When Ti2PbBaO6 (Pmm2, No. 25) is calculated with GGA-PBE (remark: without LO-TO splitting), the top zone-centre optical mode is 713 cm⁻¹.
We ran r²SCAN on HfCoLiO4 (Imma, No. 74) and found that its highest spin moment of any atom is 0.000 μ_B.
When BaPO3 (P21/c, No. 14) is calculated with PET-OMAD-S (machine-learned potential), the mean atomic volume is 18 Å^3/atom.
When NaBaTiBiO6 (F-43m) is calculated with r²SCAN, the lattice constant a is 8.096 Å, the density ρ is 6.424 g cm⁻³, the average nearest-neighbour interatomic distance is 2.154 Å, the smallest first-neighbour distance of sodium is 2.863 Å and the distance from sodium to the furthest atom in its first coordination sphere is 2.863 Å.
When cubic PbBaO3 (Pm-3m, No. 221) is calculated with GGA-PBEsol, the Voigt–Reuss–Hill shear modulus is 66.36 GPa, the aggregate Young's modulus Y (VRH) is 166.6 GPa, the C11 is 227.1 GPa, the C12 is 56.60 GPa, the C44 is 56.08 GPa and the Poisson's ratio from the Hill-averaged bulk and shear moduli is 0.255.
When Ga6VNb (C2/m, No. 12) (shear strain of +6.75% between the [100] and [010] directions) is calculated with LDA (remark: doubtful), the distance from gallium to the furthest atom in its first coordination sphere is 2.917 Å.
We ran GGA-PBE on Mg7SiN6 (Ibam, No. 72) (+1.6% (001) biaxial strain, out-of-plane dimension fixed) and found that its average nearest-neighbour interatomic distance is 2.009 Å, its smallest first-neighbour distance of nitrogen is 1.774 Å and its distance from nitrogen to the furthest atom in its first coordination sphere is 2.259 Å.
We ran MACE-MPA-0 (machine-learned potential) on Hf2SrPbO6 (Fm-3m, No. 225) and found that its wavenumber of the lowest-lying optical phonon at the Brillouin zone centre (negative if imaginary) is -158.7 cm⁻¹.
We ran MACE-MPA-0 (machine-learned potential) on anti-Ruddlesden-Popper Ba4Sb2O (I4/mmm) (+3% uniaxial strain along [110], other dimensions held) and found that its strain-induced change in total energy is 6.018 meV per atom and its uniaxial stress σ (positive in tension) is 1.676 GPa.
When NiCoSi2 (P21, No. 4) (-3.6% uniaxial deformation along [100]) is calculated with GGA-PBEsol, the calculated VBM–CBM gap is 0.0 eV.
We ran GFN1-xTB (tight binding) on Mo2S3Se (P3m1, No. 156) (-3% uniaxial deformation along [1-100]) (remark: doubtful: it relaxed to a cell whose proportions differ from the given one's by over 8%) and found that its strain-induced change in total energy is 7.306 meV per atom and its uniaxial stress σ (positive in tension) is -4.343 GPa.
When BiPtLu (P42/mmc, No. 131) is calculated with SevenNet-0 (machine-learned potential), the mean atomic volume is 25 Å^3/atom.